First-principles data

formula	symmetry	case	theory	result
Zn2PCl	P3m1	-3.6% biaxial strain in the (0001) plane, other dimensions held	DFT (LDA)	energy relative to the unstrained structure 32.61 meV/atom; mean in-plane stress σ_∥ (positive = tensile) -7.229 GPa
MoZr2CN2	P3m1, trigonal	at 6 GPa	PET-OMat-S (machine-learned potential)	atomic volume 11.4 Å³/atom